Calculated properties

| Formula | Symmetry | System | observed | Theory | Remark | Result |
|---|---|---|---|---|---|---|
| RhAl3 | Pmmn | - | - | PBEsol | - | transverse speed of sound in a polycrystal 3.588 km/s; elastic Debye temperature 491.6 K |
| ZnPbP2 | I-42d | +3% biaxial strain in the (001) plane | - | r2SCAN | - | lowest optical phonon at the zone centre (negative if imaginary) 64.89 cm⁻¹ |
| Sc2SiSe | No. 166 | - | - | PET-OMAD-S (machine-learned potential) | - | volume 19.8 Å³ per atom |
| Ti2VMoC4 | No. 160 | - | - | PBEsol | without LO-TO splitting | top optical phonon 726 cm⁻¹ |
| Mo3S4SeTe | No. 8 | - | - | r2SCAN+D3(BJ) | - | energy of formation -0.88 eV per atom |
| SiC | No. 24 | under biaxial strain of +1% in the (001) plane | unstrained SiC (6H, P63mc): band gap 3.05 eV (approximate) | WC | - | calculated band gap 0.00 eV |
| La2TeH4 | R-3m | - | - | r2SCAN | - | calculated band gap 2.24 eV |
| ZrSc2Al9 | P-3m1 | - | - | PBEsol | - | energy of formation -0.48 eV per atom |